| compound | symmetry | case | theory | remark | result |
|---|---|---|---|---|---|
| Rh$_5$W | P$\bar{6}$2m, #189 | - | MS-PBEl | - | average DOS within approximately ±0.4 eV of the Fermi level 1.000 states/eV per atom |
| VSi$_2$ (vanadium disilicide) | Fddd, #70 | - | DFT (PBEsol) | doubtful: the cell's symmetry or starting geometry may have kept it from a lower structure | average DOS within approximately ±0.4 eV of the Fermi level 0.515 states/eV per atom |
| AgMgSn | I4/mmm, #139 | neutral missing tin atom, simulation box of 30 atoms | r²SCAN+SOC | - | average DOS within approximately ±0.4 eV of the Fermi level 0.350 states/eV per atom |
| Ge$_2$Rh$_4$Zn | P4/mmm, #123 | indium substituting for zinc, 1 in every 4 substituted | hybrid DFT (HSE06) | - | average DOS within approximately ±0.4 eV of the Fermi level 0.258 states/eV per atom |
| Nb$_4$W$_3$ | C2/m, #12 | - | DFT (r2SCAN) | - | average DOS within approximately ±0.4 eV of the Fermi level 0.757 states/eV per atom |
| S$_3$Se$_5$TaW$_3$ | Cm, #8 | - | optB88-vdW | - | average DOS within approximately ±0.4 eV of the Fermi level 0.302 states/eV per atom |
| LaPdSi$_2$ | Cmcm, #63 | - | r²SCAN+SOC | - | average DOS within approximately ±0.4 eV of the Fermi level 0.371 states/eV per atom |
| AgAl$_5$Ni$_4$ | P4/mmm, #123 | - | HSE12s | - | average DOS within approximately ±0.4 eV of the Fermi level 0.254 states/eV per atom |
| Ag$_4$GaSn | C2/m, #12 | neutral interstitial boron atom, simulation box of 24 atoms | DFT (LDA) | - | average DOS within approximately ±0.4 eV of the Fermi level 0.298 states/eV per atom |
| orthorhombic copper germanium selenide | - | ruthenium substituting for copper, 1 in every 10 substituted | hybrid DFT (HSE06) | - | average DOS within approximately ±0.4 eV of the Fermi level 0.126 states/eV per atom |
| Ca$_5$Mg | P$\bar{6}$m2, #187 | - | DFT (LDA) | - | average DOS within approximately ±0.4 eV of the Fermi level 1.266 states/eV per atom |
| VS2 | P63mc | - | DFT (LDA) | - | average DOS within approximately ±0.4 eV of the Fermi level 0.621 states/eV per atom |
| Al$_4$N$_3$P | P3m1, #156 | neutral missing nitrogen atom (site 1 of 3), simulation box of 32 atoms | DFT (r2SCAN) | - | average DOS within approximately ±0.4 eV of the Fermi level 0.112 states/eV per atom |
| CaNiSi$_3$ | I4mm, #107 | neutral missing silicon atom (4-fold site), simulation box of 25 atoms | HISS | - | average DOS within approximately ±0.4 eV of the Fermi level 0.233 states/eV per atom |
| CCoRh$_2$Sc | P4/mmm, #123 | - | DFT (PBEsol) | - | average DOS within approximately ±0.4 eV of the Fermi level 0.402 states/eV per atom |
| Au$_2$Nb | I4/mmm, #139 | hafnium substituting for niobium, 1 in every 9 substituted | DFT (r2SCAN) | - | average DOS within approximately ±0.4 eV of the Fermi level 0.618 states/eV per atom |
| Pd$_2$Te$_3$ | R$\bar{3}$c, #167 | iodine substituting for tellurium, 1 in every 18 substituted | hybrid DFT (HSE06) | - | average DOS within approximately ±0.4 eV of the Fermi level 0.434 states/eV per atom |
| Ta2VMo3 | R-3m | - | DFT (PBEsol) | - | average DOS within approximately ±0.4 eV of the Fermi level 0.820 states/eV per atom; modulus of rigidity (Hill average) 76.41 GPa; Hill-averaged Young's modulus 207.5 GPa; maximum zone-centre vibrational frequency of the computational cell 400.4 cm⁻¹; energy relative to the composition-weighted average of TaV$_2$ and TaMo$_2$ in their Fd$\bar{3}$m forms -59.84 meV atom⁻¹; isotropic Poisson ratio (VRH) 0.358 |
| Al$_2$As$_2$In$_3$N$_3$ | Cm, #8 | neutral interstitial lithium atom, simulation box of 30 atoms | DFT (r2SCAN) | - | average DOS within approximately ±0.4 eV of the Fermi level 0.099 states/eV per atom |
| NbIrCo2 | P4/mmm | neutral Co vacancy, 32-atom cell | BLYP | - | average DOS within approximately ±0.4 eV of the Fermi level 0.953 states/eV per atom |
| NiCu3 | I4/mmm | Pd substituting for Ni, 1 in 8 | DFT (PBEsol) | - | average DOS within approximately ±0.4 eV of the Fermi level 0.579 states/eV per atom |
| La$_2$Ni$_4$P$_3$ | I$\bar{4}$m2, #119 | - | DFT (r2SCAN) | - | average DOS within approximately ±0.4 eV of the Fermi level 0.359 states/eV per atom |
| Bi$_2$CoHfSc$_3$Zr$_2$ | Amm2, #38 | - | EV93 | - | average DOS within approximately ±0.4 eV of the Fermi level 0.868 states/eV per atom |
| GeHf$_2$ | I4/mcm, #140 | - | r²SCAN+SOC | - | average DOS within approximately ±0.4 eV of the Fermi level 0.389 states/eV per atom |
| L12 Ni$_3$Sn | Pm$\bar{3}$m, #221 | iridium substituting for nickel, Ir doping level: 16.7% | hybrid DFT (HSE06) | - | average DOS within approximately ±0.4 eV of the Fermi level 0.557 states/eV per atom |
| CoRuSi$_3$W | Pmm2, #25 | - | DFT (PBEsol) | - | average DOS within approximately ±0.4 eV of the Fermi level 0.417 states/eV per atom |
| RuSn$_3$Y | I4mm, #107 | scandium substituting for yttrium, 1 in every 5 substituted | TM | - | average DOS within approximately ±0.4 eV of the Fermi level 0.430 states/eV per atom |
| Co$_6$GeMn$_5$ | Immm, #71 | - | DFT (r2SCAN) | - | average DOS within approximately ±0.4 eV of the Fermi level 0.638 states/eV per atom; spin polarisation of the electronic states near the Fermi level 61.25 %; highest spin moment of any atom 3.143 μ_B |
| 2H-TaS2 | P63/mmc | Sn substituting for Ta, 1 in 8 | optB88-vdW | doubtful: the cells may differ in a second way, such as a distortion that only some of them made, so their differences needn't come from the stated change | average DOS within approximately ±0.4 eV of the Fermi level 0.525 states/eV per atom |
| AlCr$_8$HfTa$_2$ | P3m1, #156 | - | HSE03 | - | average DOS within approximately ±0.4 eV of the Fermi level 0.557 states/eV per atom |
| NbW2MoCo8 | P-4m2 | - | DFT (r2SCAN) | - | average DOS within approximately ±0.4 eV of the Fermi level 1.037 states/eV per atom; spin polarisation of the electronic states near the Fermi level -23.18 %; highest spin moment of any atom 1.887 μ_B |
| Al$_3$Ca$_2$Ge$_2$PdSr | Amm2, #38 | - | SG4 | - | average DOS within approximately ±0.4 eV of the Fermi level 0.405 states/eV per atom; energy relative to the composition-weighted average of Ca$_3$PdAl$_3$Ge$_2$ and Sr$_3$PdAl$_3$Ge$_2$ in their P$\bar{6}$2m forms 5.226 meV atom⁻¹ |